Simulation summary

Compound & Space group & Functional & Result & observed \\
\hline
BaSr$_{3}$Sc$_{2}$Ta$_{2}$O$_{12}$ & Pn-3 & r2SCAN, of the electrons alone, at long wavelengths & birefringence 0.000; index of refraction 2.088 & - \\
Al$_{7}$O$_{3}$(PO$_{4}$)$_{5}$ & C2 & r2SCAN, of the electrons alone, at long wavelengths & birefringence 0.009 & - \\
Zr$_{2}$TiO$_{6}$ & Pbcn & r2SCAN, of the electrons alone, at long wavelengths & birefringence 0.171; index of refraction 2.328 & - \\
NpWO6 & Pc & HSE06, on the structure from r2SCAN+U, of the electrons alone, at long wavelengths & birefringence 0.326; index of refraction 2.140 & - \\
aluminum nitride & P3m1 & r2SCAN, of the electrons alone, at long wavelengths & birefringence 0.020; index of refraction 2.057 & AlN (P63mc): refractive index 2.15 (infrared) \\
In$_{2}$Al$_{3}$As$_{5}$ & Imm2 & r2SCANh, of the electrons alone, at long wavelengths & birefringence 0.011; index of refraction 3.000 & - \\
Ra4Ba2Hf5TiO18 & C2/m & r2SCAN, of the electrons alone, at long wavelengths & birefringence 0.002; index of refraction 2.148 & - \\
BaZn(O$_{2}$)$_{2}$ & F222 & HSE06, of the electrons alone, at long wavelengths & birefringence 0.105; index of refraction 1.803 & - \\